First-principles data

* C2CoTb (Amm2), (100) facet, terminated by half a plane of Tb, with CoC2 beneath: DFT (r2SCAN) average surface stress (fxx + fyy)/2 (positive in tension) 1.0 N/m
* bixbyite yttrium oxide (Ia-3), Vac_Y-mediated Al_Y diffusion, q = -3: hybrid DFT (HSE06) migration energy (Em) for three-dimensional transport 2.14 eV, highest saddle-point energy for solute jumps 1.67 eV
* baddeleyite (zirconia), C-for-O substitution neighboring a Ta-for-Zr substitution (C_O–Ta_Zr): DFT (r2SCAN) metastable (6+/5+) thermodynamic transition level above the valence band edge 0.43 eV, metastable (5+/4+) thermodynamic transition level above the valence band edge 2.01 eV, metastable (4+/3+) thermodynamic transition level above the valence band edge 1.79 eV, metastable (3+/2+) thermodynamic transition level above the valence band edge 1.86 eV, metastable (2+/+) thermodynamic transition level above the valence band edge 2.07 eV, metastable (+/0) thermodynamic transition level above the valence band edge 1.89 eV
* Ba2AgGa (R3m): r2SCAN+rVV10 heat of formation -0.3 eV atom⁻¹